Simulation summary

Compound, Symmetry, System, Theory, Remark, Result
ordered Ga0.75Al0.25N, Cm, -, r2SCAN meta-GGA, -, ρ 5.429 g/cm^3; avg. NN distance rNN 1.919 Å; cell parameter a 11.66 Å; length of lattice vector b 3.167 Å; lattice parameter c 5.483 Å; conventional unit-cell parameter β 118.0 degrees
cubic double perovskite AlO6SbSr2, -, uniaxially strained by +1.5% along [110], HSE06@PBE, -, "theoretical direct gap Eg,dir 3.518 eV"
ordered AlSe0.5S0.5, -, two-dimensional crystal, MACE-MPA-0 (machine-learned potential), -, average in-plane Young's modulus Y2D 71.01 N/m
ordered In0.6Ga0.4P0.8As0.2, R3m, uniaxially strained by +1.5% along [0001], DFT (PBE), -, cell volume per atom 25.0 Å³ per atom
ordered Hf0.5Zr0.5SSe, -, "two-dimensional crystal, strained +2% along both in-plane axes", HSE06@PBE, -, ionization energy 6.49 eV
Ba3Sn2O7, I4/mmm, -, AM05, -, cell volume per atom 15.7 Å³ per atom
Cl2F2Ti, Cmmm, +1% isotropic strain within the (010) plane, r²SCAN+D3(BJ), -, cell volume per atom 22.9 Å³ per atom
Bi2Te3, -, "sheet, +1% biaxial strain in its plane", DFT (PBE), -, CBM depth below vacuum 4.65 eV
Cl2CuNa, R-3m, -, DFT-LDA, -, cell volume per atom 17.4 Å³ per atom
C5Si4Ta, Imm2, -, r2SCAN meta-GGA, -, cell volume per atom 11.0 Å³ per atom
ordered W0.5Mo1.5N, C2/m, -1% isotropic strain within the (010) plane, SevenNet-l3i5 (machine-learned potential), -, energy difference ΔE with respect to the unstrained lattice 3.107 meV/atom; half-trace of the in-plane stress tensor (compression negative) -4.196 GPa
Ga2AlPAs2, C2, +2.25% biaxial strain in the (001) plane, DFT (PBEsol), -, theoretical band gap 0.94 eV
K3HI2, P4/mmm, on the lattice of Rb3HI2, PBE+D3, -, CBM effective mass 0.48 m₀
Al2GaO6Sc, R3, -, GLLB-SC, -, "theoretical direct gap Eg,dir 7.746 eV"
AlBN2, P-6m2, -, PBE+D3(BJ), -, cell parameter a 2.869 Å; ρ 2.238 g/cm^3; avg. NN distance rNN 1.657 Å; shortest center-to-vertex distance in the Al coordination polyhedron 1.657 Å; longest Al bond length in the first coordination shell 1.657 Å
ordered NiGe0.5Si0.5, Pmc2_1, +3% isotropic strain within the (010) plane, revPBE, -, N(E) within ~0.2 eV of EF 0.258 states/eV per atom
ordered Hf0.5Ti0.5I4, P2, -, PET-MAD-S 1.6+D3(BJ) (machine-learned potential), without LO-TO splitting, ω_max(Γ) 276 cm^-1
Ag5Cr4In, P4/mmm, -, DFT (PBE), -, cell parameter a 3.377 Å; lattice parameter c 15.60 Å
AlB3N2Sb2, Pmm2, -, DFT (PBEsol), -, N(E) within ~0.2 eV of EF 0.325 states/eV per atom
Co2In2O5, P6_3/mmc, -, PBE+U, -, cell volume per atom 13.4 Å³ per atom
ordered CdS0.5Te0.5, P3m1, -, DFT (PBEsol), -, cell volume per atom 29.3 Å³ per atom
ordered Sc0.2Ga0.4Al0.4N, P1, -, WC, doubtful: it includes the strain energy of another functional's geometry, energy relative to the C2/m ordering 11.86 meV/atom
GaAlAs2, P3m1, -0.8% biaxial strain in the (0001) plane, PET-OMat-S (machine-learned potential), -, cell volume per atom 23.4 Å³ per atom
ordered TiSi0.5Ge0.5, Pmmm, -1.5% isotropic strain within the (001) plane, DFT (PBE), -, N(E) within ~0.2 eV of EF 0.605 states/eV per atom; half-trace of the in-plane stress tensor (compression negative) -3.387 GPa